Computed values

Σ3 asymmetric [1-10] tilt GB with boundary planes (55-1) and (117) in CsCl-type RuAl; r2SCAN (remark: not checked against measurements); work of separation, W_sep: 3.63 J m⁻²
amorphous phase of Ta₂O₅, one N2 molecule, at one cell's bottleneck, centred 2.17 Å from the nearest atom of the undisturbed glass, closest contact N to O 2.43 Å; transition-state theory on r2SCAN+rVV10 (remark: not checked against measurements; a learned potential made the glass; what the saddle joins is unconfirmed; the top is approximate, as no saddle converged; uncertain by an order of magnitude or more; a real film may be far more permeable); cell-specific log10 permeability (mol/(m s Pa), dilute gas, T = 25 °C): -60.1; cell-specific log10 permeability (mol/(m s Pa), dilute gas, T = 200 °C): -43.6; cell-specific log10 permeability (mol/(m s Pa), dilute gas, T = 400 °C): -35.2
otherwise clean Si(001)-2×1 with one C atom substituted at the nearest equivalent top-layer site that is not bonded to the site, reaction GeH3* → GeH2* + H* (decomposition of an adsorbed fragment; the group's H moves to a surface Si atom that is three or more bonds from its site, and its Ge atom bonds to a surface Si atom that is bonded to its site) at the two atoms of one dimer (Si-GeH3 and Si-H), 2.36 nm² cell; r2SCAN+rVV10 (remark: a bare dimer is flat rather than buckled in some state); interatomic distance of the newly created H-Si bond in the reaction product: 1.49 Å; interatomic distance of the newly created Ge-Si bond in the reaction product: 2.38 Å
reaction Ru(CH3NC(CH3)NCH2)(Me-amd)* → Ru(Me-amd)* + CH3NC(CH3)NCH2* on Ru(0001), Me-amd: N,N'-dimethylacetamidinate; RPBE//rev-vdW-DF2; barrier height from the adsorbed reactant to the transition state: 0.11 eV